SevenNet-0 (machine-learned potential) predicts that Ba2SrCaZr4O12 [#139] (remark: doubtful: the cell and its end members may not have kept one structure) has a BaSrZr2O6–BaCaZr2O6 mixing energy (P4/mmm endmembers as reference) of 0.293 meV per atom.